[DFT (r2SCAN)] reduced-density amorphous InGaZnO4 (ρ = 5.24 g cm⁻³), O atom (bonded to 2 In and 2 Zn; 3.39 Å from the defect) at interstitial H (charge -1; as a hydroxyl; nearest metals Zn at 2.5 Å, In at 2.7 Å, In at 2.9 Å, Zn at 3.0 Å and In at 3.4 Å) (remark: not checked against measurements; a learned potential made the glass; the structure isn't a minimum in HSE06; it may ionize in a larger cell; metals trap two of the electrons, and in HSE06 such forms are almost never as stable as charge +1; without the cell's charged background, about 0.2 eV higher per unit of positive charge; with the core hole its sign may differ): initial-state O 1s binding-energy shift (relative to its element's mean in the defect-free film) = -0.78 eV, initial-state O 1s binding-energy shift (relative to the same atom without the defect) = -0.88 eV